compound	symmetry	system	theory	calculated direct band gap [eV]	lab value
alpha-quartz germanium dioxide	P3_221	-	r2SCAN	4.276	band gap 6.6 eV (hexagonal, quartz type)
trigonal Al4TeSe2S	P3m1	fixed Ga4TeSe2S cell	GW (G0W0 from PBEsol)	2.294	-